Within LAK on r2SCAN geometries, a Ga atom (bonded to 6 O; 2.55 Å from the defect) at an O vacancy holding two H (charge +2; as one H on metal and a hydroxyl; the missing O was bonded to 1 In and 2 Ga; nearest metals Ga at 1.6 Å, Ga at 2.0 Å, In at 2.6 Å, Ga at 3.2 Å and Ga at 3.3 Å) in amorphous oxide with a metal composition of In:Ga:Zn = 1:4:1 (remark: such values missed their lab check; a learned potential made the glass) is found to have a ⁷¹Ga QCC (C_Q) of 23.2 MHz.
Within PBEsol (partly with r2SCAN force constants) + T-matrix and Boltzmann transport, a Zr dopant on an Al site in corundum (Al2O3) (defects of charge +1, no scattering by free electrons or holes, mean over crystal directions) (remark: the same calculation in r2SCAN missed its lab check on dopants that give free carriers; the defect's scattering is probably a little low) is found to have a κ_lat(300 K) at a defect concentration of 1×10¹⁷ cm⁻³ of 36.4 W/m·K, a phonon thermal conductivity at 300 K and a defect density of 1 × 10¹⁸ cm⁻³ of 36.2 W/m·K, a κ_ph (T = 300 K, n_def = 1 × 10¹⁹ cm⁻³) of 34.5 W/m·K, a lattice contribution to the thermal conductivity at 300 K with 1 × 10²⁰ defects per cm³ of 26.8 W/m·K and a lattice thermal conductivity κ_L (300 K, 1e21 defects/cm³) of 13.5 W/m·K.
gaseous InMe (name: methylindium) was studied in PBE0-D3(BJ)//ωB97X-D3(BJ) (remark: not checked against measurements; more diffuse functions might bind the anion more), where its AEA equals 0.22 eV and its vertical detachment energy (VDE) of the anion equals 0.20 eV.
a free-standing (001) film of 2 cation layers cut from brookite (Pbca) TiO2 (indexed on a 9.2 × 5.4 × 5.1 Å cell, bare) was studied in r2SCAN+rVV10 (remark: not checked against measurements; the film left that phase as it relaxed, and what it became depends on the search; the k-mesh can miss a band edge), where its two-surface average ionization energy (IE) equals 8.69 eV, its EA (average of both surfaces) equals 4.42 eV and its theoretical VBM–CBM gap (counting any surface states) equals 4.28 eV.
The reaction O(g) → O(surface) on NiAl(110) slab, initially bare, with O surface coverage of 4.3 atoms per square nanometre (0.92 nm^2 surface supercell) was studied in RPBE//r2SCAN+rVV10 (remark: r2SCAN+rVV10 missed its lab check), where its coverage-averaged reaction energy, 0 → this coverage equals -5.86 eV.
A Co dopant on a Ga site in zinc-blende GaP (q = -1, 2S = 3, no scattering by free electrons or holes) was studied in r2SCAN + T-matrix and Boltzmann transport (remark: this method missed its lab check on dopants that give free carriers; the defect's scattering is probably a little low; leaves out scattering by the defect's spin or reorientation; the change in the bonds probably reaches beyond the atoms calculated), where its defect concentration giving Δκ_L/κ_L,0 = −10% at 300 K equals 5.2e+19 per cm³ and its defect concentration giving Δκ_L/κ_L,0 = −50% at 300 K equals 7.2e+20 per cm³.
Within PBE0-D3(BJ)/SMD//B3LYP-D4, Si-N bond breaking in silicon nitride (modeled by the cluster Si(NH2)2(OH)-NHSiH3) by an aqueous etchant of HF plus H3PO4 (reactants plus 3 explicit H2O, preformed etchant complex conc. 1 M, associative mechanism) (remark: this method missed its lab check; the vibrations don't confirm a saddle) is found to have a G(TS1) − G(separated reactants) for Si–F formation at 25 °C of 8.4 kJ/mol.
Within r2SCAN+rVV10, the band of the umbrella of SiH3 bonded to C (mixed with the antisymmetric deformation of SiH3 bonded to C; one mode per cell) at the reacting site after the step SiH4(g) → SiH3* + H* (at the two atoms of one dimer (bare Si and bare C)) on clean Si(001)-2×1 (2.4 nm² cell) (remark: not checked against measurements; this method's intensities are noisy on Si and Ge, and weak ones by twofold or more; the structure has an imaginary mode, so may not be a minimum; the product may have lower forms) is found to have an infrared intensity per cell for polarization perpendicular to the surface of 26 km/mol.
Within r2SCAN-D4//ωB97X-D3(BJ), the gas-phase protolysis MoO2Br2 + CH3OH → MoO2(CH3O)Br + HBr (remark: the same calculation in ωB97M-V missed its lab check on activation energies) is found to have an enthalpy barrier at 298 K with respect to the free reactants on the singlet potential energy surface of 20.5 kJ/mol.
the gas-phase proton-transfer reaction SiH4 + HCl → SiH3Cl + H2 was studied in ωB97X-D3(BJ), where its entropy of the singlet transition state relative to the separated reactants at 298 K and 1 bar equals -113.7 J/(mol K) and its ΔZPVE from the separated reactants to the singlet TS equals 5.3 kJ/mol.
Within LAK on r2SCAN geometries, an O atom (bonded to 2 In, 1 Ga and 1 Zn; 2.82 Å from the defect) at interstitial H (charge +1; as a hydroxyl; nearest metals Ga at 2.4 Å, In at 2.6 Å, In at 2.9 Å, Zn at 3.0 Å and Ga at 3.1 Å) in amorphous oxide with a metal composition of In:Ga:Zn = 2:3:1 (remark: such values missed their lab check; a learned potential made the glass; includes a lasting rearrangement of the glass) is found to have an electric quadrupole coupling constant C_Q of the O-17 nucleus of 1.84 MHz.
the reaction Ru(EtCp)2(g) + 14 (CH3)2NNH2(g) → Ru(s) + 14 CH3NCH2(g) + 14 HCN(g) + 23 H2(g) was studied in ωB97M(2) with measured sublimation enthalpies (remark: the same calculation in ωB97M-V missed its lab check), where its ΔH_rxn(298 K) equals 19.67 eV.